DFT results

| Compound | Case | Method | Remark | Result |
|---|---|---|---|---|
| gas-phase ligand exchange Ir(acac)(CO)2 + AlI3 → IrI(CO)2 + Al(acac)I2 | acac: acetylacetonate | PBE0-D3(BJ)//ωB97X-D3(BJ) | not checked against measurements; one step's saddle wasn't found in DFT | ΔH_TS (298 K, singlet, step 1 of 2, vs. separated reactants) -84.8 kJ/mol |
| the gas-phase oxidative addition MoBr4 + H2 → MoH2Br4 | - | ωB97M-V//ωB97X-D3(BJ) | this method missed its lab check on activation energies; part of the path wasn't followed, so the barrier may be higher | ΔH‡(298 K) from separated reactants on the singlet surface 187.0 kJ/mol |
| gas-phase reaction Ru(C2H5)Cp(CO)2 + SiCl(OSiH3)3 → RuCpCl(CO)2 + Si(OSiH3)3(CH2CH3) | second reactant: a molecular model of a chloride; surface modeled: silica | ωB97M-V//ωB97X-D3(BJ) | not checked against measurements | ΔH_TS (298 K, singlet, step 2 of 2, vs. separated reactants) 113.8 kJ/mol |
| gas-phase reaction between MoOF4 and BCl3 yielding the addition product Mo(BCl2O)ClF4 | - | PW6B95-D3(BJ)//ωB97X-D3(BJ) | not checked against measurements | ΔH_TS (298 K, singlet, step 1 of 2, vs. separated reactants) 62.6 kJ/mol |
| gas-phase oxidative addition MoCp2 + SiH4 → MoH(SiH3)Cp2 | - | r²SCAN-D4//ωB97X-D3(BJ) | the same calculation in ωB97M-V missed its lab check on activation energies; part of the path wasn't followed, so the barrier may be higher | transition-state enthalpy at 298 K (relative to the separated reactants, triplet path) 28.2 kJ/mol |
| gas-phase protolysis Ru(dmpd)2 + HCl → Ru(dmpd)Cl + Hdmpd | Hdmpd: 2,4-dimethyl-1,3-pentadiene, dmpd: 2,4-dimethylpentadienyl | PBE0-D3(BJ)//ωB97X-D3(BJ) | the same calculation in ωB97M-V missed its lab check on activation energies | ΔH_TS (298 K, singlet, step 2 of 2, vs. separated reactants) 41.1 kJ/mol |
| gas-phase silylation RhCp(CO)2 + SiH4 → Rh(SiH3)(CO)2 + CpH | - | ωB97M-V//ωB97X-D3(BJ) | not checked against measurements; a lower saddle may exist | ΔH_TS (298 K, singlet, step 2 of 2, vs. separated reactants) 137.8 kJ/mol |
| gas-phase ligand exchange MoH2Cp2 + AlCl3 → MoH2CpCl + AlCpCl2 | - | ωB97M-V//ωB97X-D3(BJ) | not checked against measurements | ΔH_TS (298 K, singlet, step 1 of 2, vs. separated reactants) 49.3 kJ/mol |
| the gas-phase reaction WCl5 + Si(NH2)4 → W(NHSi(NH2)3)Cl4 + HCl | second reactant: a molecular model of an amino group; surface modeled: silicon nitride | PW6B95-D3(BJ)//ωB97X-D3(BJ) (ωB97X-V for some structures) | not checked against measurements; another of the model's groups binds in the highest saddle, which may lie too low; a far lower saddle may exist; strong spin-orbit coupling is left out | transition-state enthalpy at 298 K (relative to the separated reactants, doublet path, step 2 of 2) -45.2 kJ/mol |
| gas-phase ligand-exchange reaction RhF6 + AlCl3 → RhClF5 + AlCl2F | - | r²SCAN-D4//ωB97X-D3(BJ) | not checked against measurements; a lower saddle may exist | transition-state enthalpy at 298 K (relative to the separated reactants, quartet path, step 1 of 2) -75.4 kJ/mol |
| gas-phase ligand-exchange reaction TiI4 + Al(C2H5)3 → Ti(C2H5)I3 + Al(C2H5)2I | - | PBE0-D3(BJ)//ωB97X-D3(BJ) | not checked against measurements | ΔH_TS (298 K, singlet, step 2 of 2, vs. separated reactants) -13.0 kJ/mol |
| gas-phase ligand exchange Cu(Me-amd) + BH3 → CuH + BH2N(C(CH3)(NCH3))(CH3) | Me-amd: N,N'-dimethylacetamidinate | ωB97M-V//ωB97X-D3(BJ) | not checked against measurements | ΔH_TS (298 K, singlet, step 2 of 2, vs. separated reactants) -221.9 kJ/mol |